DFT results

At the r2SCAN level, triclinic CuAg<sub>3</sub>Si<sub>2</sub>Se<sub>6</sub> (space group P1) shows an energy of mixing from Cu2SiSe3 and Ag2SiSe3 in the Cm structure of 5.842 meV/atom.